When tetragonal YHfGe [P4/nmm, tetragonal] is calculated with GAM, the enthalpy of formation is -0.46 eV atom⁻¹.
When rhombohedral strontium subnitride [R-3m, rhombohedral] is calculated with r2SCAN+D3(BJ), the enthalpy of formation is -0.73 eV atom⁻¹.
When monoclinic Au2AgCu2Ga2 [C2/m, monoclinic] is calculated with r2SCAN+SOC (remark: doubtful: it includes the strain energy of another functional's geometry), the enthalpy of formation is -0.07 eV atom⁻¹.
When InPtSi [Pnma] is calculated with r2SCAN, the enthalpy of formation is -0.33 eV atom⁻¹.
We ran PET-OMAD-S (machine-learned potential) on monoclinic Ag2ZnSiSSe3 [Cm, monoclinic] (Cm configuration, 50% heteroatomic pairs) and found that its enthalpy of formation is -0.38 eV atom⁻¹.
We ran MACE-MPA-0 (machine-learned potential) on tetragonal Pt4Ni4Ga [I4/mmm, tetragonal] and found that its enthalpy of formation is -0.24 eV atom⁻¹.
When tetragonal ZrPt2Cu [I4/mmm, tetragonal] is calculated with HSE06 (remark: doubtful: it includes the strain energy of another functional's geometry), the enthalpy of formation is -0.98 eV atom⁻¹.
We ran SOGGA on CaCu4In2Sn [R-3m] and found that its enthalpy of formation is -0.04 eV atom⁻¹.
When CaIn2As [P4/mmm] is calculated with WC, the enthalpy of formation is -0.51 eV atom⁻¹.
We ran PBEsol on trigonal SrPbCu2As2 [P-3m1, trigonal] and found that its enthalpy of formation is -0.41 eV atom⁻¹.
When Mg2BeCd3S6 [P3m1] is calculated with PBEsol, the enthalpy of formation is -0.89 eV atom⁻¹.
When triclinic C14H14N4S4 [P-1, triclinic] is calculated with r2SCAN+rVV10 (remark: doubtful: it includes the strain energy of another functional's geometry), the enthalpy of formation is 0.02 eV atom⁻¹.
We ran PET-OMAD-S (machine-learned potential) on monoclinic W9Nb2 [C2/m, monoclinic] and found that its enthalpy of formation is -0.03 eV atom⁻¹.
When tetragonal Pd2AgSn [P4/mmm, tetragonal] is calculated with PBEsol+SOC (remark: doubtful: it includes the strain energy of another functional's geometry), the enthalpy of formation is -0.38 eV atom⁻¹.
We ran r2SCAN on orthorhombic Cu2ZnGeTe4 [Ama2, orthorhombic] and found that its enthalpy of formation is -0.23 eV atom⁻¹.
When PbZn7S7Se [P3m1] is calculated with PBEsol, the enthalpy of formation is -0.71 eV atom⁻¹.
When monoclinic TaW3SSe7 [Cm, monoclinic] is calculated with PET-MAD-S 1.6 (machine-learned potential) (remark: doubtful: it includes the strain energy of another functional's geometry), the enthalpy of formation is -0.73 eV atom⁻¹.
When Au4Ga4Se7Te [P3m1] is calculated with r2SCAN+D3(BJ), the enthalpy of formation is -0.10 eV atom⁻¹.
We ran HSE06 on hexagonal TaZrSe2 [P63/mmc, hexagonal] and found that its enthalpy of formation is -0.61 eV atom⁻¹.
We ran PET-OMat-S (machine-learned potential) on orthorhombic Ru4Ni5Pt [Amm2, orthorhombic] and found that its enthalpy of formation is 0.10 eV atom⁻¹.
When tetragonal TaPdAg [I4mm, tetragonal] is calculated with HSE06, the enthalpy of formation is -0.02 eV atom⁻¹.
We ran PET-OMat-S (machine-learned potential) on Mo2Ge3 [C2/m] and found that its enthalpy of formation is 0.05 eV atom⁻¹.
We ran rMS-RPBEl on tetragonal In2Sc3Ga2N7 [I4mm, tetragonal] (remark: doubtful: it includes the strain energy of another functional's geometry) and found that its enthalpy of formation is -0.56 eV atom⁻¹.
We ran r2SCAN on rhombohedral PbMoF6 [R-3m, rhombohedral] and found that its enthalpy of formation is -2.64 eV atom⁻¹.